PBE predicts that a neutral missing oxygen atom (site 2 of 6) in ordered Ga1.5Al0.5O3 (Cm) (30-atom supercell, elemental reference states) (remark: doubtful: it includes the strain energy of another functional's geometry) has a formation energy E_f of 3.4 eV. PBE+D3 predicts that a neutral missing copper atom in KCu3O2 (R-3m) (24-atom supercell, elemental reference states) (remark: doubtful: it includes the strain energy of another functional's geometry) has a formation energy E_f of -0.5 eV. rSCAN predicts that the (111) facet of Si (12.5 Å layer with hydrogen surface passivation) has an ionization potential of 5.0 eV. r2SCAN gives the (110) facet of SiSe2 (I-42d) (8.0-Å-thick slab) an ionization potential of 6.5 eV. rev-vdW-DF2 predicts that the (11-20) facet of ordered Ga0.75Al0.25N (P3m1) (7.9-Å-thick slab) has an ionization potential of 6.0 eV. r2SCAN predicts that the (010) facet of TiMo3N2 (Imm2) (4.2-Å-thick slab) has a surface energy of 1.9 J m-2. PBE+D3(BJ) gives a sheet of SbGaSe2Te (R3m) (1 layer) (remark: doubtful) an ionization potential of 4.4 eV. PBEsol gives Fe6AlAsN2 (I-42m) a density of states within about 0.2 eV of the Fermi energy of 0.638 states/eV per atom, a spin polarisation of the electronic states near the Fermi level of 11.72 % and a highest spin moment of any atom of 1.731 Bohr magnetons. PBEsol gives the (100) facet of LiBeAs (P4/nmm) (3.7-Å-thick slab) an ionization potential of 3.9 eV. PBEsol gives a neutral missing boron atom in AlBN2 (P3m1) (-1% biaxial strain in the (0001) plane, 36-atom supercell) (remark: doubtful: the moment doesn't fit the electron count, so bands are partly filled on this k-mesh) a net spin magnetisation per cell of 1.202 Bohr magnetons and a highest spin moment of any atom of 0.184 Bohr magnetons. PBEsol gives ZnInAlO4 (Imma) a CBM effective mass of 0.25 m_0. PBE gives the (10-10) facet of ordered Hf0.5Zr0.5C (R-3m) (5.7-Å-thick slab) (remark: doubtful: it includes the strain energy of another functional's geometry) a surface energy of 3.8 J m-2. PBE predicts that germanium on the gallium site in MgGa2O4 (I41/amd) (1 in every 8 substituted) has a computed widest band gap in the vicinity of the Fermi level of 2.598 eV and a computed highest occupied to lowest unoccupied eigenvalue gap of 0.000 eV. LDA gives the (11-20) facet of ordered AlP0.2As0.6Sb0.2 (R3m) (6.0-Å-thick slab) an electron affinity (EA) of 5.3 eV. r2SCAN gives Ti2MnBe (Fm-3m) a density of states within about 0.4 eV of the Fermi energy of 0.539 states/eV per atom. PBEsol predicts that a sheet of VOCl (Pmmn) (2 layers) has a WF of 5.0 eV. PBE gives the (010) facet of NbMoAs2 (P21/m) (5.2-Å-thick slab) a surface energy of 1.5 J m-2. PBEsol gives ordered Hf2.5Ti0.5MoN2 (C2) a density of states within about 0.4 eV of the Fermi energy of 0.567 states/eV per atom and an energy relative to the composition-weighted average of Ti3MoN2 and Hf3MoN2 in their Imm2 forms of 16.96 meV atom⁻¹. PBE+U gives Li2CrO3 (C2/c) a magnetic moment of 0.3 Bohr magnetons per atom. PBEsol gives a neutral Ge interstitial in Ge3C (P3m1) (32-atom cell) a density of states within about 0.4 eV of the Fermi energy of 0.210 states/eV per atom. PBEsol predicts that As substituting for C (site 6 of 6) in ZrSiC2 (P3m1) (1 in 18) (remark: doubtful: the moment doesn't fit the electron count, so bands are partly filled on this k-mesh) has a computed widest band gap in the vicinity of the Fermi level of 0.600 eV and a computed highest occupied to lowest unoccupied eigenvalue gap of 0.000 eV. PBEsol gives Ti3C2N (Immm) a C–neighbour distance averaged over the 6 closest atoms of 2.132 Å. PBE gives a neutral Fe vacancy in rhombohedral BiFeO3 (R3c) (30-atom cell) a net spin magnetisation per cell of 0.000 Bohr magnetons and a highest spin moment of any atom of 3.548 Bohr magnetons. PBEsol gives Rb4PdPtC4 (C2/m) a transverse elastic wave velocity in the polycrystal of 1.914 km s⁻¹ and a Debye temperature from elastic constants of 215.8 K.